Computed values

When a bilayer of MoSSe (S-Mo-Se from the bottom) on MoSSe (Se-Mo-S from the bottom) with its upper layer shifted 5/12 of the cell's long diagonal from AbA AbA stacking (at -2% biaxial strain, sites lettered from the bottom, anions in capitals, AbA BcB is at 1/3) is calculated with r²SCAN+rVV10 (remark: not checked against measurements), the energy difference ΔE with respect to the AbA BcB stacking order is 8.40 meV per unit cell, the vdW gap d_vdW (atomic plane to atomic plane) is 3.156 Å and the electrostatic potential jump from the vacuum below to the vacuum above is -38.9 mV.
We ran rev-vdW-DF2 on a bilayer of H-MoSeTe (Se-Mo-Te from the bottom) in AbA CaC stacking (atomic planes listed from the bottom, A/B/C for anions and a/b/c for cations) (remark: not checked against measurements; sensitive to the choice of valence shells) and found that its energy difference ΔE with respect to the AbA BcB stacking order is 9.30 meV per unit cell and its vdW gap d_vdW (atomic plane to atomic plane) is 3.313 Å.